First-principles data

K2TiAs2 (space group Ibam, #72) was studied in r²SCAN, where its volumetric mass density equals 2.92 g/cm3, its decomposition energy (negative if stable) equals -58 meV per atom and its E_coh equals 3.25 eV atom⁻¹. Within r2SCAN+U, Na2CrTcO6 (space group P2_1/c, #14) is found to have a volumetric mass density of 4.61 g/cm3 and a decomposition energy (negative if stable) of 109 meV per atom. Within r²SCAN, Sr2RuO5 (space group P4/nmm, #129) is found to have a volumetric mass density of 4.99 g/cm3, a decomposition energy (negative if stable) of 123 meV per atom, an E_coh of 5.06 eV atom⁻¹ and a total density of states (TDOS) at E_F of 0.17 per eV per atom. YAu4P2F (space group Cmmm, #65) was studied in r2SCAN+rVV10, where its volumetric mass density equals 8.71 g/cm3, its decomposition energy (negative if stable) equals 281 meV per atom, its E_coh equals 4.28 eV atom⁻¹ and its total density of states (TDOS) at E_F equals 0.19 per eV per atom. Within r²SCAN, Ba3La2Sb4 (space group P2_1/m, #11) is found to have a volumetric mass density of 5.66 g/cm3, a decomposition energy (negative if stable) of 31 meV per atom and an E_coh of 4.08 eV atom⁻¹. CaNiMoO4(O2) (space group P-1, #2) was studied in r2SCAN+U, where its volumetric mass density equals 4.48 g/cm3 and its decomposition energy (negative if stable) equals 138 meV per atom. SrZrSi (space group I4/mmm, #139) was studied in r²SCAN, where its volumetric mass density equals 4.29 g/cm3, its decomposition energy (negative if stable) equals 212 meV per atom, its E_coh equals 4.51 eV atom⁻¹ and its total density of states (TDOS) at E_F equals 0.56 per eV per atom. Within r2SCAN+U+rVV10, V2WO7 (space group P2_1/c, #14) is found to have a volumetric mass density of 6.08 g/cm3 and a decomposition energy (negative if stable) of 36 meV per atom. As measured, V2WO7 (monoclinic, C2) has a density of 5.41 g/cm³ (directly measured, not X-ray). Cu2SiO3(SeO3) (space group P1, #1) was studied in r2SCAN+rVV10, where its volumetric mass density equals 4.37 g/cm3, its decomposition energy (negative if stable) equals 48 meV per atom and its E_coh equals 4.73 eV atom⁻¹. CaBi2TeSe3 (space group P3m1, #156) was studied in r²SCAN, where its volumetric mass density equals 6.39 g/cm3, its decomposition energy (negative if stable) equals 5 meV per atom and its E_coh equals 3.29 eV atom⁻¹. Y2NbO5 (space group Pnma, #62) was studied in r²SCAN, where its volumetric mass density equals 5.21 g/cm3, its decomposition energy (negative if stable) equals 107 meV per atom and its E_coh equals 7.04 eV atom⁻¹. ThFe2GeC (space group P6_3/mmc, #194) was studied in r²SCAN, where its volumetric mass density equals 8.81 g/cm3, its decomposition energy (negative if stable) equals 167 meV per atom, its E_coh equals 5.56 eV atom⁻¹ and its total density of states (TDOS) at E_F equals 0.56 per eV per atom. Y5C (space group P6_3/mmc, #194) was studied in r²SCAN, where its volumetric mass density equals 4.42 g/cm3, its decomposition energy (negative if stable) equals 21 meV per atom, its E_coh equals 4.89 eV atom⁻¹ and its total density of states (TDOS) at E_F equals 0.37 per eV per atom. Within r²SCAN, InNbO3 (space group Pca2_1, #29) (no spin) is found to have a volumetric mass density of 5.65 g/cm3 and an E_coh of 5.80 eV atom⁻¹. ordered BiSbTe0.5Se2.5 (space group P2_1/m, #11) was studied in r2SCAN+rVV10, where its volumetric mass density equals 6.43 g/cm3, its decomposition energy (negative if stable) equals 29 meV per atom and its E_coh equals 2.98 eV atom⁻¹. Mg2CdBi2 (space group P2/m, #10) was studied in r2SCAN+rVV10, where its volumetric mass density equals 6.91 g/cm3, its decomposition energy (negative if stable) equals 20 meV per atom, its E_coh equals 2.20 eV atom⁻¹ and its total density of states (TDOS) at E_F equals 0.10 per eV per atom.